Simulation summary

Q: What does r2SCAN+rVV10 give for V2Pd5Pt5 (C2/m)?
A: The largest atomic moment is 1.12 μB, the magnetisation is 0.00 T, the size of the spin polarisation at Fermi level is 0.00 % and the lead of parallel spins over the best other order is -17 meV per magnetic atom.

Q: What does r2SCAN give for GdNi2Sn (Pmma)?
A: The elongation of the equilibrium shape is 1.16, the flatness of the equilibrium shape is 1.93, the share of the equilibrium shape on its main form of face is 46 %, the mean surface energy of the equilibrium shape is 0.99 J/m², the formation energy of a 5 nm particle is -0.323 eV per atom and the sphericity of the equilibrium shape is 0.85.

Task: estimate the r2SCAN+rVV10 result for AgHg8Zn3Se12 (P1).
Answer: volume 26.8 Å³/atom

Task: estimate the HSE06 result for Ti2V4O9 (P-3c1).
Answer: calculated band gap 1.49 eV

Task: estimate the r2SCAN result for Zn3BeTe4 (P-43m).
Answer: density 5.50 g/cm³, energy above competing phases 12 meV/atom and cohesive energy 2.69 eV/atom

Q: What does HSE06 give for Hf6PtC4 (Cmcm)?
A: The calculated band gap is 0.00 eV.

Q: What does r2SCAN give for a neutral Cu vacancy in Ca2CuAg (Amm2)?
A: The change of the net moment by a vacancy is 0.00 μB.

Task: estimate the PBEsol result for Sb as a dilute alloying solute in NbB3 (C2/c).
Answer: heat of solution of Sb 4.54 eV, heat of solution of Sb at saturation 4.54 eV and change of volume by one atom of Sb 7.3 Å³